Computed values

ordered Ba0.6Sr0.4Cl2 (R-3m) by G₀W₀@r2SCAN → computed minimum direct gap minus fundamental gap from G0W0, excluding exciton binding 0.27 eV